First-principles data

near-interface Mo vacancy in the amorphous HfO2/monolayer MoS2 stack, interface 2, 3.1 Å into the single-layer MoS2, bonded to 6 S
functional: r²SCAN+rVV10
remark: one site in one model; shallow levels aren't counted; the carrier is trapped on other atoms nearby; a broken-symmetry spin state
stable charge with the Fermi level at the VBM of monolayer MoS2: 4 e
stable charge with the Fermi level at the CBM of monolayer MoS2: -3 e

O vacancy with 2 N in place of 2 O beside it near the interface of amorphous Al2O3 on monolayer MoS2, 1.5 Å from interface 1 on the amorphous Al2O3 side
functional: TASK
remark: one site in one model; shallow levels aren't counted; includes a wider rearrangement of the stack; a more oxidized form may be more stable; its depth differs with its charge
stable charge with the Fermi level at the VBM of monolayer MoS2: 3 e
stable charge with the Fermi level at the CBM of monolayer MoS2: 0.00 e

O vacancy with added H near the interface of amorphous SiO2 on monolayer MoS2, 1.8 Å from interface 1 on the amorphous SiO2 side
functional: HSE06+D3(BJ)
remark: one site in one model; shallow levels aren't counted; includes a wider rearrangement of the stack
stable charge with the Fermi level at the VBM of monolayer MoS2: 1 e
stable charge with the Fermi level at the CBM of monolayer MoS2: 0.00 e